HSE run on (100) tetragonal CSb2Sc2Y2 surface (space group I4/mmm), 11.1 Å thick (remark: doubtful: it includes the strain energy of another functional's geometry) finished: surface energy per unit area = 1.09 J/m2
TM run on (11-20) rhombohedral BaLaNO surface (space group R3m), 7.5 Å thick (remark: doubtful: it includes the strain energy of another functional's geometry) finished: surface energy per unit area = 0.90 J/m2